Computed values

compound, space group, theory, avg. distance from Al to its 8 NNs [Å]
orthorhombic Al2GaIr6Zn3, "Immm, No. 71", r2SCAN meta-GGA, 2.598